Within r2SCAN+rVV10, the reaction GeH4(g) + Cl* → H* + GeH3Cl(g) (exchange with a surface group; the two bonds swap partners) at a surface Si atom that is rebonded to a step on Cl-covered Si(001)-2×1 with rebonded SB steps (4.73 nm² cell) (remark: not checked against measurements) is found to have an activation barrier from the adsorbed state of 1.65 eV, a transition state energy with respect to the isolated reactants of 1.40 eV, a reverse reaction barrier relative to the adsorbed product state of 1.30 eV and an energetic span of the reaction path, desorption included (largest rise from any state to a later one) of 1.65 eV.
Within HSE06-D3(BJ)//r2SCAN+rVV10, the etch step (*O)SiF3 + H2S(g) → *OH + SiF3(SH)(g) (H2S breaking the last Si-O back bond; once the site has reacted with 1 HF) on (0001) face of alpha-quartz SiO2 bearing 9.7 geminal silanols per square nanometer (supercell cross-section 1.44 nm²) (remark: r2SCAN+rVV10 missed its lab check on barriers) is found to have an energy barrier from the adsorbed reactants to the transition state of 1.94 eV, a barrier height relative to the separated reactants of 1.49 eV and an activation energy of the reverse reaction starting from the adsorbed products of 1.29 eV.